Computed values

Mn₃FeB₃C (space group Pm) by AM05 -> density of states within about 0.2 eV of the Fermi level 0.535 states/eV per atom, spin polarisation near the Fermi level -38.48 %, largest spin moment on one atom 1.680 μB
HgZnSSe (space group R3m) by vdW-DF2 (remark: doubtful: it includes the strain energy of another functional's geometry) -> formation energy -0.33 eV per atom